{"compound": "SnAuCu4", "space_group": "No. 5", "method": "DFT (r2SCAN)", "average volume per atom [Å³/atom]": 14.2}